Simulation summary

HfTe2O8 [P21]
functional: DD-r2SCANH with spin-orbit coupling
theoretical E_gap: 3.93 eV

BaMn₂OTe₂ [Imm2]
functional: r2SCAN+rVV10
maximum magnetic moment on an individual atom: 3.68 μ_B
μ0M: 0.00 T
lowest energy among non-FM spin configurations, referenced to FM: -126 meV per magnetic atom

SnGe₂Te₃ [P3m1]
functional: r2SCAN+rVV10
formation enthalpy: -0.10 eV atom⁻¹

LiGaO₂ [Cm]
functional: r²SCAN
ρ_calc: 4.24 g/cm3
decomposition energy ΔEd (compound minus competing phases): 24 meV atom⁻¹
cohesive energy: 4.72 eV atom⁻¹
experiment: LiGaO2 (orthorhombic, class 2mm, Pna21): density = 4.19 g/cm³

MgAu2O4 [I41/a]
functional: HSE
theoretical E_gap: 3.10 eV

Na₃BSe₃ [C2/c]
functional: HSE
remark: with a line 93% as strong at 688 cm⁻¹
position of the strongest IR peak (HSE06): 710 cm⁻¹

HoOsB₂ [Pnma]
functional: r²SCAN
ρ_calc: 12.74 g/cm3
decomposition energy ΔEd (compound minus competing phases): -4 meV atom⁻¹
density of states at the Fermi level: 0.36 per eV per atom

CoZn₂Sn [P4₂/mnm]
functional: r²SCAN
magnetic moment per atom: 0.00 Bohr magnetons per atom

Lu₃Se₄ [C2/m]
functional: r2SCAN+rVV10
bulk modulus B: 58 GPa

SmBiO3 [R-3], carriers: electrons
functional: full matrix elements in PBEsol, on HSE06's bands
electron mobility μe (full matrix elements): 44 cm² V⁻¹ s⁻¹

Be₂B₃C₂N₇ [Cm]
functional: HSE
theoretical smallest direct gap: 3.84 eV

AuScO₂ [R-3m]
functional: HSE
theoretical E_gap: 2.95 eV

Ta₂Nb₂V₇Ge [P-3m1]
functional: phonons alone in r2SCAN, at 300 K
electron MFP at 300 K: 1.8 nm

Fe₂Zn [Immm], (015) facet
functional: r²SCAN
surface formation energy: 1.96 J/m²

RbLi6SbO6 [R-3m]
functional: r²SCAN
formation enthalpy: -2.01 eV atom⁻¹

HfGe [Cmcm]
functional: r²SCAN
charge-current spin polarization Pj (majority spin positive): 0.00 %
min. plasma freq. over all directions: 3.39 eV
maximum plasma frequency over all directions: 4.07 eV
resistivity × mean free path (ρλ): 21.2 10⁻¹⁶ Ω m²
minimum ρλ over the transport axes: 19.0 10⁻¹⁶ Ω m²
ρλ along the worst axis: 27.0 10⁻¹⁶ Ω m²